Calculated properties

According to r²SCAN+U+rVV10, Fe8O9(OH)6 (P1) has a crystallographic density D_x of 4.37 g/cm^3.
At the DFT (r2SCAN) level, Ga4As3N (P-43m) shows a crystallographic density D_x of 5.54 g/cm^3, an energy relative to competing phases of 221 meV/atom, a cohesive energy of 3.38 eV/atom and a DOS at the Fermi level of 0.05 per eV per atom.
According to DFT (r2SCAN), CoNi2Ge2 (C2/c) has a crystallographic density D_x of 8.60 g/cm^3, an energy relative to competing phases of 25 meV/atom, a cohesive energy of 4.54 eV/atom and a DOS at the Fermi level of 0.47 per eV per atom.
At the r²SCAN+U level, Ti2WO6 (P2/m) shows a crystallographic density D_x of 6.33 g/cm^3 and an energy relative to competing phases of 22 meV/atom.
At the r²SCAN+rVV10 level, MnCoIrSi (F-43m) shows a crystallographic density D_x of 11.30 g/cm^3, an energy relative to competing phases of -12 meV/atom, a cohesive energy of 5.77 eV/atom and a DOS at the Fermi level of 0.22 per eV per atom.
According to r²SCAN+rVV10, ZnSnSb2 (P-42c) has a crystallographic density D_x of 5.72 g/cm^3, an energy relative to competing phases of -27 meV/atom, a cohesive energy of 2.77 eV/atom and a DOS at the Fermi level of 0.01 per eV per atom. Experiment gives ZnSnSb2 (sphalerite, F-43m) a density of 5.67 g/cm³.
According to DFT (r2SCAN), Mn2CuGa (I4/mmm) has a crystallographic density D_x of 7.39 g/cm^3, an energy relative to competing phases of 42 meV/atom, a cohesive energy of 3.44 eV/atom and a DOS at the Fermi level of 0.40 per eV per atom.
According to r²SCAN+rVV10, Li4AsH (Cmc21) has a crystallographic density D_x of 2.26 g/cm^3, an energy relative to competing phases of 17 meV/atom and a cohesive energy of 2.67 eV/atom.